{"compound": "(001)-oriented LaRhSi surface", "space_group": "P2₁3, cubic", "system": "6.3 Å thick film", "method": "r2SCAN", "E_surf [J m-2]": 1.39}
{"compound": "BrI₃Na₄", "space_group": "Pm3̄m, cubic", "system": "neutral bromine vacancy (V_Br), 32-atom simulation cell, with respect to the elemental phases", "method": "MACE-MPA-0 (machine-learned potential)", "ΔEf [eV]": 2.94}
{"compound": "(112̄0)-oriented NiPd₂Sb₆ surface", "space_group": "P3̄1m, trigonal", "system": "13.2 Å thick film", "method": "r2SCAN+rVV10", "near-Fermi-level density of states (DOS, window half-width ≈ 0.2 eV) [states/eV per atom]": 0.389}
{"compound": "Mn3Ir3Co3PbSi2", "space_group": "Imm2", "method": "MACE-MPA-0 (machine-learned potential)", "bulk modulus [GPa]": 196}
{"compound": "AcCuO₆Te", "space_group": "P312, trigonal", "method": "HISS", "net magnetization [Bohr magnetons per atom]": 0.22}
{"compound": "CsKNa2Te2", "space_group": "P4mm", "system": "neutral Cs vacancy, 24-atom cell", "method": "HSE06", "theoretical largest gap near EF [eV]": 2.628, "theoretical highest occupied to lowest unoccupied eigenvalue gap [eV]": 0.000, "maximum atom-resolved spin moment [μB]": 0.119}
{"compound": "Ba₂S₃Y", "system": "thin (010)-oriented layer, around 13 Å in thickness, indices relative to the ordered structure's axes, outermost S exchanged for Te", "method": "rev-vdW-DF2", "workfunction [eV]": 3.49}
{"compound": "FeMn₂Ni₇Pt₂", "space_group": "Cmmm, orthorhombic", "system": "neutral nickel vacancy (V_Ni) (next to 2 Fe, 2 Mn and 8 Ni), supercell of 24 atoms", "method": "SOGGA11", "near-Fermi-level density of states (DOS, window half-width ≈ 0.4 eV) [states/eV per atom]": 1.091, "spin polarization near the Fermi level [%]": -0.72, "total spin magnetic moment of the cell [μB]": 27.99, "maximum atom-resolved spin moment [μB]": 3.391}
{"compound": "IGZO", "space_group": "R3m, rhombohedral", "system": "manganese incorporated on the indium sublattice (Mn_In), 1 in every 7 substituted", "method": "r2SCAN+rVV10", "total spin magnetic moment of the cell [μB]": 4, "maximum atom-resolved spin moment [μB]": 3.555}
{"compound": "GeInTe₃", "space_group": "P3̄1m, trigonal", "method": "SCAN+rVV10", "volume per atom [Å3/atom]": 31.9}
{"compound": "Pb3Sn2Se5", "system": "(010) film, about 9 Å thick ({100} on the underlying cubic axes), with Ge for the outermost Sn", "method": "PBEsol", "E_vac − E_CBM [eV]": 4.06}
{"compound": "(101̄1)-oriented Ni₃Pd₂ surface", "space_group": "R3̄m, rhombohedral", "system": "4.5 Å thick film", "method": "MACE-MPA-0 (machine-learned potential)", "E_surf [J m-2]": 1.75}
{"compound": "CaSc₄Zn₅", "space_group": "P4/mmm, tetragonal", "method": "r2SCAN+rVV10", "remark": "doubtful: it includes the strain energy of another functional's geometry", "E_form [eV/atom]": -0.38}
{"compound": "Ca2Pt4CuGe3", "space_group": "P-4m2", "system": "neutral Cu-on-Ge antisite (4-fold site), 30-atom cell, from the pure elements", "method": "r2SCAN", "ΔEf [eV]": 0.89}
{"compound": "CSb₂Ti₆", "space_group": "P6̄2m, hexagonal", "method": "r2SCAN", "cell parameter a [Å]": 6.983, "lattice parameter c [Å]": 3.441}
{"compound": "(110)-oriented Cu₄Pd₅ surface", "space_group": "I4/mmm, tetragonal", "system": "11.4 Å thick film", "method": "r2SCAN", "theoretical band gap [eV]": 0.00}
{"compound": "CoCr₂Se₄", "space_group": "C2/m, monoclinic", "method": "HSE06", "net magnetization [Bohr magnetons per atom]": 1.00}
{"compound": "NaLiSiH6", "space_group": "P312", "system": "neutral Na-on-Si antisite, 72-atom cell", "method": "vdW-DF-cx", "remark": "doubtful", "total spin magnetic moment of the cell [μB]": 0.333, "maximum atom-resolved spin moment [μB]": 0.015}
{"compound": "C₃Nb₂Ta₄", "space_group": "P3m1, trigonal", "system": "neutral tantalum-on-niobium antisite defect (Ta_Nb) (site 1 of 2), supercell of 36 atoms", "method": "HISS", "near-Fermi-level density of states (DOS, window half-width ≈ 0.4 eV) [states/eV per atom]": 0.214}
{"compound": "(100)-oriented AlIn₂PSb₂ surface", "space_group": "I4̄m2, tetragonal", "system": "4.4 Å thick film", "method": "PET-OMat-S (machine-learned potential)", "E_surf [J m-2]": 0.38}
{"compound": "HgMgTe₄Zn₂", "space_group": "I4̄, tetragonal", "system": "gallium incorporated on the zinc sublattice (Ga_Zn) (site 1 of 2), 1 in every 8 substituted", "method": "LDA", "remark": "doubtful: it includes the strain energy of another functional's geometry", "substitutional energy [eV]": 0.73}
{"compound": "AlSr", "space_group": "Cmcm, orthorhombic", "system": "neutral carbon interstitial (Cᵢ), supercell of 32 atoms", "method": "r2SCAN+SOC", "near-Fermi-level density of states (DOS, window half-width ≈ 0.4 eV) [states/eV per atom]": 0.631}
{"compound": "Mo₁₁Ti", "space_group": "Cmmm, orthorhombic", "method": "MACE-MPA-0 (machine-learned potential)", "remark": "without LO-TO splitting", "highest optical phonon frequency at Γ [cm^-1]": 275}
{"compound": "GeLa₄Te₃", "space_group": "Cmmm, orthorhombic", "system": "arsenic incorporated on the germanium sublattice (As_Ge), 1 in every 4 substituted", "method": "PBEsol", "substitutional energy [eV]": -1.24}